Calculated properties

At the LAK ΔSCF on r²SCAN geometries level, a W atom (bonded to 1 C at 1.92 Å, 2 O at 2.00 to 2.15 Å and 5 W at 2.71 to 3.40 Å; bonded to the added C; 0.3 Å outside the electrode's outer plane that the polarization points towards) at C on O's site (in the electrode's outer plane that the polarization points towards) in a stack of orthorhombic Hf0.5Zr0.5O2 between W(001) electrodes with 6.0 more O per nm² (remark: atoms' shifts narrowly missed their lab check; one small model of the interface; the stack has a lower, rebuilt form; atoms move off their sites) shows a W 4f binding energy shift with respect to the same atom without the defect of 0.05 eV.

At the r²SCAN+rVV10 level, N2 adsorbed on Ge(100)-(2×1), with one OH and one H on each dimer, and every OH on the same side of the row (coverage 0.78 per nm², intact) shows a minimum H-bond length, surface O-H···N (H···acceptor distance) of 2.29 Å and a largest Δd(N-N) on adsorption of 0.000 Å.

At the HSE06 on r²SCAN geometries level, a Ga atom (bonded to 4 O at 1.83 to 1.87 Å) in amorphous Ga-Zn oxide (Ga:Zn = 1:2) (defect-free, quenched sample 7) (remark: such values missed their lab check; a learned potential made the glass) shows a ⁷¹Ga quadrupole coupling C_Q (eQV_zz/h) of -7.5 MHz.

At the PBEsol on r²SCAN geometries level, vacancy-mediated migration of silicon in MoC (P6̄m2) (on Mo's site, paired with a vacancy of Mo) (remark: the same calculation in r2SCAN missed its lab check) shows an activation energy for diffusion with a frozen-in vacancy concentration of 2.26 eV.

At the DD-r²SCAN level, a tin-on-hafnium substitution neighboring a niobium-on-hafnium substitution in monoclinic HfO₂ (P2₁/c) (in its lowest form at each charge) (remark: its two charges lie on unlike sites or axes; not checked against measurements) shows a transition level (0/-2) above E_v of 5.15 eV, a pressure coefficient of ε(0/-2) − E_V of 49 meV/GPa and a d[E_C − ε(0/-2)]/dP of -42 meV/GPa.

At the r2SCAN level, vacancy-mediated migration of vanadium in TaB₂ (P6/mmm) (on Ta's site, paired with a vacancy of Ta) shows a Bader charge of V in the lowest-energy configuration of 1.26 e, a μ(V) in the lowest-energy state of 1.20 μ_B, a defect relaxation volume in the ground state of -7.0 Å3, a shortest V–B interatomic distance in the most stable configuration of 2.40 Å and a shortest V–Ta interatomic distance in the most stable configuration of 3.09 Å.

At the r²SCAN ΔSCF level, an O atom (neighbours Ga at 1.82 Å (which has 4 O), Ga at 1.85 Å (4 O), Zn at 2.07 Å (5 O); 2.41 Å from the defect) at an O vacancy with one H 2.2 Å away (charge -1; as H on metal; the missing O was bonded to 2 Ga and 1 Zn; the metals nearest to the vacant site are Ga at 1.2 Å, Zn at 1.9 Å, Ga at 2.4 Å, Ga at 2.7 Å and Zn at 3.1 Å) in a-Ga-Zn-O (cation ratio Ga:Zn = 2:1) (remark: not checked against measurements; a learned potential made the glass; metals trap two of the electrons; without the cell's charged background, about 0.2 eV higher per unit of positive charge) shows an O 1s core-level shift (CLS) from the mean O binding energy in the pristine film of -0.42 eV.

At the HSE06-D3(BJ)//r²SCAN+rVV10 with a CCSD(T) cluster correction level, the etch step (*O)3SiF + HF(g) + NH3(g) → (*O)2SiF2 + *OH + NH3(g) (HF breaking the Si-O back bond, with NH3 as the proton's relay) on amorphous SiO₂ with 1.4 × 10¹⁴ free OH groups/cm² (at the Si that starts bonded to F at 1.58, O at 1.63, O at 1.63 and O at 1.65 Å, whose 1.65 Å bond breaks, 1.45 nm² cell) (remark: r2SCAN+rVV10 missed its lab check on barriers; a barrierless path may exist; a higher saddle may lie on the way; one patch of a glass that a learned potential made; one site of one small amorphous model; the saddle covers only a later part of the step; the surface is metastable, as it has a lower form) shows an E_act (measured from the beginning of the reaction pathway) of 0.13 eV, a relative TS energy (separated reactants = 0) of -1.14 eV and a maximum energy increase from any state to any later state along the reaction path, counting desorption of 0.53 eV.

At the LAK on r²SCAN geometries level, an O atom (bonded to 2 In and 2 Zn; 3.47 Å from the defect) at an O vacancy (charge 0; the missing O was bonded to 1 In, 1 Ga and 2 Zn; nearest metals In at 1.5 Å, Zn at 1.8 Å, Ga at 2.0 Å, Zn at 2.5 Å and Ga at 3.6 Å) in a-In–Ga–Zn–O with cation ratio In:Ga:Zn = 1:3:2 (remark: such values missed their lab check; a learned potential made the glass) shows a ¹⁷O C_Q of 1.83 MHz.

At the HISS level, Ga on Si's site next to Sn on Si's site in diamond cubic Si (Fd-3m) (net spin 0 μB at charge +1 and 1 μB at charge 0) (remark: one charge would lose its carrier to a band; such values missed their lab check) shows a 0 K emission peak width (FWHM) for capture of a CBM electron by the +1 charge state of 0.14 eV.

At the transition-state theory on RPBE//r²SCAN+rVV10 level, the etch step (*GeH)(*Si)2Si(OH) + HF(g) → (*Si)2SiF(OH) + *GeH2 (HF breaking the Si-Ge dimer bond) on Si₀.₅Ge₀.₅(100): OH on each dimer Si, H on each dimer Ge, on alternate sides of the row (at a site where one Si atom starts bonded to O at 1.66, Si at 2.35, Si at 2.37, Ge at 2.47 Å, 1.22 nm² cell) (remark: r2SCAN+rVV10 missed its lab check on barriers; one random arrangement of the alloy) shows a log10 of the reaction rate per free site (s⁻¹) from the gas at 1 Torr and 250 °C of -8.8, a log10 of the reaction rate per free site (s⁻¹) from the gas at 1 Torr and 600 °C of -4.0, a log10 of the kinetic constant in s⁻¹ for the adsorbed molecule passing over the barrier at 25 °C of -12.3 and a log10 of the kinetic constant in s⁻¹ for the adsorbed molecule passing over the barrier at 250 °C of -1.5.

At the LAK on r²SCAN geometries level, an In atom (bonded to 5 O; to 4 O without the defect; 3.25 Å from the defect) at an O vacancy holding one H (charge -1; as H on metal; the missing O was bonded to 3 In; nearest metals In at 1.7 Å, In at 1.9 Å, In at 2.2 Å, In at 3.3 Å and In at 3.7 Å) in amorphous In₂O₃ (remark: such values missed their lab check, which had only other elements; a learned potential made the glass; the structure isn't a minimum in HSE06; it may ionize in a larger cell; metals trap two of the electrons, and in HSE06 such forms are almost never as stable as charge +1) shows a C_Q (e²qQ/h) of ¹¹⁵In of -163 MHz.

According to PBE0-D3(BJ)/SMD//B3LYP-D4, the rupture of the Si–N linkage upon H₂PO₄⁻ attack on Si(NH₂)₂(OH)–N(SiH₃)₂ (a molecular model of silicon nitride) in aqueous media (3 further explicit waters, etchant at 1 mol/L, associative path) (remark: this method missed its lab check; ωB97M-V's Si-N barriers are far below those from measured etch rates) has an effective activation Gibbs energy at 25 °C (maximum rise above the lowest preceding minimum, reactants included) of 37.0 kJ/mol and a lg(k/s⁻¹) per bond from Eyring theory at 25 °C and c(etchant) = 1 mol/L of 6.3.

According to PBE0-D3(BJ)/SMD//B3LYP-D4, the reaction SiF₃-OTi(OH)₃ + HF₂⁻ (aqueous Si–O cleavage, Ti silicate cluster model) (3 further explicit waters, etchant at 1 mol/L, associative path) (remark: this method missed its lab check; the change with temperature is unreliable; the metal has fewer neighbors than in many solids, so may react far more easily than its film; the metal may hold too few waters; forms with a further bridge, which can be much lower, were left out) has a lg(k/s⁻¹) per bond from Eyring theory at 80 °C and c(etchant) = 1 mol/L of 5.6.

At the r²SCAN+rVV10 on rescaled r²SCAN geometries level, Cl at a vacancy trap on the Ti sublattice of Ti₂CN (I4₁/amd) (Cl next to 5 Ti and 4 C and 5 N, host C displaced off the lattice sites) (remark: not checked against measurements; the lowest interstitial has a host atom off its site, which may take a high barrier to reach; in the undisturbed crystal it would dissolve less, bind to vacancies much more strongly and perhaps move faster; the small cell strains the interstitial, raising its energy) shows a binding energy of interstitial chlorine to the vacancy excluding ZPE (positive for attraction) of 5.74 eV and an E_b(Cl–vacancy) for interstitial Cl (positive = bound, incl. r²SCAN ZPE) of 5.74 eV.

According to TASK on r²SCAN+rVV10 geometries, a shorted metal-ferroelectric-metal structure of Pca2_1 Hf₀.₅Zr₀.₅O₂(001) with Ti-terminated TiN(111) as top and bottom electrodes (8 cation planes thick, ordered alloy, rock-salt TiN strained to fit the film, abrupt single-domain model, polarization counted from cubic fluorite, with Ru in place of the metal of the electrode's first plane at its top interface, polarized toward the top interface) (remark: not checked against measurements) has an E_z in the film (+z along the out-of-plane polarization) of 9.5 MV/cm.